DFT results

[DFT (PBEsol)] AgZrGe(001) (space group I4/mmm, tetragonal), thickness t = 7.2 Å: E_surf = 1.62 J/m2
[DFT (LDA)] L12 Al3Sc(111), thickness t = 14.1 Å (remark: doubtful: it includes the strain energy of another functional's geometry): E_surf = 1.44 J/m2
[optB88-vdW] karelianite (V2O3), (0001) face, thickness t = 9.5 Å (remark: doubtful: it includes the strain energy of another functional's geometry): E_surf = 2.04 J/m2
[SevenNet-0 (machine-learned potential)] ZrGa3 (space group I4/mmm), (100) surface, 3.9 Å film: E_surf = 1.27 J/m2